{"compound": "clean AlAs(001) in its c(4×4)-β reconstruction", "system": "reaction SiH4(g) → SiH3* + H* (dissociative adsorption) at the two atoms of one dimer (bare As and bare As), the dimer is the middle one of its block, 1.28 nm² cell", "method": "HSE06-D3(BJ)//r2SCAN+rVV10", "remark": "not checked against measurements", "adsorption energy before reaction (negative if bound) [eV]": -0.33}
{"compound": "HfO2(-111) (monoclinic, fluorinated surface, 18.3 F/nm²)", "system": "ligand transfer F* + SiFCl3 → Cl* + SiF2Cl2, which hands Cl to a top Hf atom (originally bonded to 5 F and 3 O), 1.31 nm² cell", "method": "transition-state theory on rev-vdW-DF2//r2SCAN+rVV10", "remark": "r2SCAN+rVV10 missed its lab check on barriers; the barrier may be largely the molecule's release from another site; the products lie above the transition state; the starting site has a lower form; the surface is metastable, as it has a lower form", "log10 of the rate of crossing the barrier in s⁻¹ (from the gas at 1 Torr, per free site, 150 °C)": -9.4, "log10 of the rate of crossing the barrier in s⁻¹ (from the gas at 1 Torr, per free site, 250 °C)": -7.6, "log10 of the rate of crossing the barrier in s⁻¹ (from the gas at 1 Torr, per free site, 350 °C)": -6.4, "log10 of the rate constant of crossing the barrier in s⁻¹ (from the adsorbed state, 150 °C)": -1.4, "log10 of the rate constant of crossing the barrier in s⁻¹ (from the adsorbed state, 250 °C)": 1.1, "log10 of the rate constant of crossing the barrier in s⁻¹ (from the adsorbed state, 350 °C)": 2.8}
{"compound": "amorphous mixed oxide of indium, gallium and zinc in the atomic proportions 2:1:3", "system": "O atom (bonded to 2 In and 2 Zn; 3.45 Å from the defect) at interstitial H (charge -1; as a hydroxyl; nearest metals Zn at 2.6 Å, Zn at 2.6 Å, In at 2.6 Å, In at 2.8 Å and In at 2.8 Å)", "method": "r2SCAN", "remark": "such values missed their lab check; a learned potential made the glass; it may ionize in a larger cell; metals trap two of the electrons, and in HSE06 such forms are almost never as stable as charge +1; includes a lasting rearrangement of the glass; the sign means little, as η is near 1", "quadrupole coupling C_Q of ¹⁷O [MHz]": 1.69, "field-gradient asymmetry η": 0.90}
{"compound": "shorted thin-film capacitor of wurtzite-structured Ga0.67Sc0.33N(0001) with Rh-terminated RhAl(001) as top and bottom electrodes", "system": "8 cation planes thick, ordered alloy with zigzag chains of the rarer cation, CsCl-type RhAl strained to fit the film, abrupt single-domain model", "method": "r2SCAN+rVV10", "remark": "the same calculation in HSE06 missed its lab check", "electron barrier (interface that the polarization points away from) [eV]": 2.25, "electron barrier (interface that the polarization points toward) [eV]": 1.75, "hole barrier (interface that the polarization points away from) [eV]": 1.22, "hole barrier (interface that the polarization points toward) [eV]": 1.71}
{"compound": "gaseous Pt(OH)2", "system": "name: dihydroxoplatinum", "method": "G0W0@ωB97X-D3(BJ)//ωB97X-D3(BJ)", "remark": "not checked against measurements; a ground state's spin is unsure", "binding energy of occupied level 1 (counted from the highest, with levels of like energy grouped) [eV]": 9.7, "binding energy of occupied level 2 (counted from the highest, with levels of like energy grouped) [eV]": 10.0, "binding energy of occupied level 3 (counted from the highest, with levels of like energy grouped) [eV]": 10.2, "binding energy of occupied level 4 (counted from the highest, with levels of like energy grouped) [eV]": 10.4, "binding energy of occupied level 5 (counted from the highest, with levels of like energy grouped) [eV]": 10.8, "binding energy of occupied level 6 (counted from the highest, with levels of like energy grouped) [eV]": 11.3}
{"compound": "amorphous Ga2O3 (a-Ga2O3)", "system": "Ga atom (bonded to 4 O; 3.95 Å from the defect) at an O vacancy (charge +2; the missing O was bonded to 4 Ga; nearest metals Ga at 2.1 Å, Ga at 2.2 Å, Ga at 2.3 Å, Ga at 2.5 Å and Ga at 3.4 Å)", "method": "r2SCAN", "remark": "such values missed their lab check; a learned potential made the glass", "quadrupole coupling C_Q of ⁷¹Ga [MHz]": 8.6, "field-gradient asymmetry η": 0.58}
{"compound": "aqueous [Ce(C5H7NO4)(H2O)5]⁺", "system": "square antiprismatic, doublet, ligand bound by 1 amine N and 2 carboxyl O; ligand, in any protonation state: L-glutamate", "method": "ωB97M-V/SMD//B3LYP-D4 with no outer waters", "intrinsic atomic orbital charge on Ce [e]": 1.44, "intrinsic atomic orbital charge on the L-glutamate ligand [e]": -1.17, "mean intrinsic atomic orbital charge per water ligand [e]": 0.15, "intrinsic atomic orbital charge on the most positive H [e]": 0.429, "spin population on Ce": 1.01}
{"compound": "clean TiN(100)", "system": "F atom (bonded to C) of intact adsorbed CF, coverage 0.86 per nm²", "method": "PBEsol ΔSCF on r2SCAN+rVV10 geometries", "remark": "not checked against measurements; at best metastable, as a reacted form is lower", "core-level F 1s binding-energy shift (relative to F bonded to H in gaseous HF, after adding the adsorbate-free surface's work function) [eV]": -5.88}
{"compound": "non-crystalline HfAl2O5", "system": "one Ne atom, at one cell's bottleneck, in a ring of 2 Al, 2 Hf and 4 O atoms, centred 1.65 Å from the nearest atom of the undisturbed glass, closest contact Ne to Al 2.11 Å, at the transition state", "method": "r2SCAN+rVV10", "remark": "a learned potential made the glass; bonds of the glass change", "Bader charge of Ne [e]": -0.07, "largest displacement of an atom of the glass [Å]": 0.51, "strain energy of the glass [eV]": 1.12}
{"compound": "V_O + 2F defect close to the β-Ga2O3(-201)/amorphous Al2O3 interface", "system": "0.7 Å into the amorphous Al2O3 from interface 2", "method": "HISS", "remark": "one site in one model; shallow levels aren't counted; includes a wider rearrangement of the stack", "stable charge with the Fermi level at the VBM of β-Ga2O3 [e]": 1, "stable charge with the Fermi level at the CBM of β-Ga2O3 [e]": 0.00}
{"compound": "Ga DB backed by three N atoms near the GaN(1-100)/SiO2 interface", "system": "0.7 Å into the GaN from interface 2, total charge +1, reaction: Ga-H + H on an anion → bare Ga + H2", "method": "HSE06", "remark": "one path at one site in one model; not checked against measurements", "reverse barrier [eV]": 0.30}
{"compound": "otherwise H-covered 3C-SiC(001)-2×1", "system": "reaction SiH2(g) + CH3* → CH2(SiH3)* (insertion in a surface bond) at a surface Si atom, a neighbouring Si bears H, 1.52 nm² cell", "method": "rev-vdW-DF2//r2SCAN+rVV10", "remark": "not checked against measurements; a structure isn't fully relaxed", "transition-state energy (relative to the separated reactants) [eV]": 0.25}